DFT results

r2SCAN meta-GGA run on PaV2Si2C (P4/mmm), (103) surface finished: surface energy = 2.3 J m⁻²
r2SCAN meta-GGA run on La2OsPtAl2 (011) (Pmc2_1, #26) finished: surface energy = 1.0 J m⁻²
r2SCAN meta-GGA run on Zr5Ge3Te (110) (Cmcm, #63) finished: surface energy = 1.2 J m⁻²
r2SCAN meta-GGA run on Li2Nb4O11 (11-1) (C2/c, #15) finished: surface energy = 0.9 J m⁻²
r2SCAN meta-GGA run on LiMgAs (F-43m), (110) surface finished: surface energy = 0.8 J m⁻²
r2SCAN+rVV10 run on KYZnTe3 (Cmcm), (041) surface finished: surface energy = 0.4 J m⁻²
r2SCAN meta-GGA run on Dy2O3 (10-14) (R-3c, #167) finished: surface energy = 1.5 J m⁻²
r2SCAN meta-GGA run on Mo3N3H (0001) (P321, #150) finished: surface energy = 0.1 J m⁻²
GGA-PBEsol run on LuIr2B2 (103) (I4/mmm, #139) finished: surface energy = 2.1 J m⁻²
r2SCAN meta-GGA run on Li3CaMgPN4 (001) (P2_1/m, #11) finished: surface energy = 1.2 J m⁻²
r2SCAN meta-GGA run on γ-ZrNiH3 (010), non-spin-polarized finished: surface energy = 1.3 J m⁻²
r2SCAN meta-GGA run on OsBe4Ge (211) (F-43m, #216) finished: surface energy = 1.9 J m⁻²
r2SCAN meta-GGA run on Cu2SiSe3 (13-3) (Cc, #9) (remark: may be polar) finished: surface energy = 0.4 J m⁻²
r2SCAN+rVV10 run on Pb11In6SnTe12I6 (33-1) (P2, #3) finished: surface energy = 0.3 J m⁻²
r2SCAN meta-GGA run on Al2Te3 (100) (Cc, #9) (remark: may be polar) finished: surface energy = 0.4 J m⁻²
r2SCAN meta-GGA run on Sr3GaO (Imma), (010) surface finished: surface energy = 0.6 J m⁻²
r2SCAN+rVV10 run on MnIn22SiAs8Se24 (Cm), (100) surface (remark: may be polar) finished: surface energy = 0.6 J m⁻²
r2SCAN meta-GGA run on TiTaPd6 (0001) (P6_3/mmc, #194) finished: surface energy = 1.7 J m⁻²
r2SCAN meta-GGA run on YZrRe3Os (0001) (P-6m2, #187) finished: surface energy = 2.6 J m⁻²
r2SCAN+rVV10 run on AcCuBi2 (103) (I4/mmm, #139) finished: surface energy = 0.9 J m⁻²
r2SCAN meta-GGA run on W3Ru2SiC (311) (Fd-3m, #227) finished: surface energy = 2.8 J m⁻²
r2SCAN+rVV10 run on Mg8TcSn7Sb16 (111) (P-4, #81) (remark: may be polar) finished: surface energy = 0.6 J m⁻²
r2SCAN meta-GGA run on Nd2Re3B6 (11-3) (C2/c, #15) finished: surface energy = 2.1 J m⁻²
r2SCAN+rVV10 run on As2S9 (R32), (10-17) surface (remark: perhaps lowered by a distortion) finished: surface energy = 0.1 J m⁻²